An O atom (bonded to 1 In, 1 Ga and 2 Zn; 3.43 Å from the defect) at interstitial H (charge -1; as a hydroxyl; nearest metals Ga at 2.5 Å, Zn at 2.5 Å, In at 2.6 Å, In at 2.6 Å and Zn at 3.3 Å) in amorphous InGaZnO4 (cooled at 3 K/ps) was studied in HSE06 on r2SCAN geometries (remark: such values missed their lab check; a learned potential made the glass; it may ionize in a larger cell; metals trap two of the electrons, and in HSE06 such forms are almost never as stable as charge +1), where its quadrupole coupling C_Q of ¹⁷O equals -3.16 MHz.